AlIn (P4/mmm), Pb substituting for In, 1 in 16 / DFT-r2SCAN / average of the 12 shortest interatomic distances from the doping site 3.204 Å / volume change per atom 1.310 %